Simulation summary

| Compound | Space group | Case | Functional | Remark | Result |
|---|---|---|---|---|---|
| TiTa5(010) surface | P21/m | 9.2 Å thick layer | r²SCAN | - | E_surf 2.4 J/m2 |
| Co4IrPtPd2Si4 | I-42m | - | PBEsol | - | calculated bandgap energy 0.0 eV |
| SrMgRh2Ge2 | P4mm | - | r2SCAN+D3(BJ)-ATM | - | density of states within about 0.4 eV of the Fermi energy 0.376 states/eV per atom |
| Ir2Zn2B | P4/mbm | (100) surface, 5.7 Å film | r²SCAN | - | avg. NN distance r_NN 2.177 Å; distance between the top and bottom atomic planes of the slab 4.478 Å; shortest interatomic distance 1.981 Å |
| CoHfF6 | Fm-3m | - | r²SCAN | - | density of states within about 0.4 eV of the Fermi energy 0.518 states/eV per atom; spin polarization ratio near the Fermi energy -100 %; max. atomic spin moment m_s 2.715 Bohr magnetons |
| Ti2CoNiSi2(010) surface | Pmc21 | 6.9 Å thick layer | PBEsol | - | E_surf 2.8 J/m2 |
| Rb4HfTe4 | I-42m | P dopant on a Te site (P_Te), on 1 of 16 sublattice sites | PBEsol | - | energy of substitution 2.2 eV |
| Ba3In2Ge2 | Immm | (100) surface, 11.2 Å film | HSE06 | doubtful: it includes the strain energy of another functional's geometry | E_surf 0.7 J/m2 |
| trirutile Ta2VO6 | - | Cl dopant on an O site (Cl_O) (site 2 of 2), on 1 of 24 sublattice sites | PBEsol+DMFT | not the ground state | maximum PM-phase persistent d-shell moment 2.923 Bohr magnetons; maximum equal-time d-shell moment 3.034 Bohr magnetons |
| In4AlSb5 | I-4m2 | - | PET-OMat-S (machine-learned potential) | - | Hill shear modulus 18.97 GPa; Hill Young's modulus E_H 49.26 GPa; elastic constant C11 70.23 GPa; elastic constant C12 19.97 GPa; elastic constant C13 32.25 GPa; elastic constant C33 56.58 GPa |
| Pt4S3Te5 | P3m1 | - | SCAN+rVV10 | - | density of states within about 0.4 eV of the Fermi energy 0.323 states/eV per atom |
| SrMg2Zn9 | C2/m | - | r²SCAN | - | lattice parameter along the a axis 9.193 Å; cell parameter along the b axis 5.308 Å; c-axis length 8.918 Å |
| Cu3AsS4 | I-42m | Pb dopant on an As site (Pb_As), on 1 of 4 sublattice sites | r²SCAN | - | lattice parameter along the a axis 5.292 Å; c-axis length 10.61 Å; mean dopant-site bond length (CN = 4) 2.525 Å; relative change in volume per atom 2.500 % |
| HfZrN | P3m1 | F dopant on a N site (F_N), on 1 of 9 sublattice sites | r²SCAN | - | energy of substitution 0.1 eV |
| ZnInGa(001) surface | C2/m | 6.0 Å thick layer | MVS | doubtful: the run may have ended in a false, metastable or unconverged electronic or spin state | E_vac − E_F 4.5 eV |
| MgY2SiO6 | R-3 | neutral Mg-on-Y antisite defect (Mg_Y), 40 atoms/cell | TASK | - | calculated largest gap near E_F 6.969 eV; calculated electronic gap between occupied and empty levels 0.000 eV |
| AgAl3(110) surface | P4/nmm | 6.1 Å thick layer | PBEsol | - | E_surf 1.1 J/m2 |
| Cs3RbPd2H4 | Amm2 | - | HSE06 | - | calculated bandgap energy 1.8 eV |
| AgSnInSe3 | Cmcm | Sb dopant on a Sn site (Sb_Sn), on 1 of 6 sublattice sites | GAM | doubtful: it relaxed to a cell whose proportions differ from the given one's by over 8% | calculated largest gap near E_F 0.832 eV; calculated electronic gap between occupied and empty levels 0.000 eV |
| Ti2InN | P63/mmc | Hf dopant on a Ti site (Hf_Ti), on 1 of 16 sublattice sites | PET-OMat-S (machine-learned potential) | - | energy of substitution 0.2 eV |
| Sc2TeSe | R3m | - | r²SCAN | - | lattice parameter along the a axis 3.899 Å; c-axis length 20.66 Å |
| Y3In3SeS5 | Cm | - | PBEsol | - | formation energy -1.4 eV atom⁻¹ |
| Mg2GaPN4 | Pmn21 | S substituting for N (site 3 of 3), 1 in 16 | r²SCAN | - | lattice parameter along the a axis 6.407 Å; cell parameter along the b axis 5.678 Å; c-axis length 5.097 Å; d_avg (doped site to nearest atom) 2.193 Å; relative change in volume per atom 5.561 % |
| monoclinic HfO2(110) surface | P21/c | 10.8 Å thick layer | HSE06 | - | E_surf 1.5 J/m2 |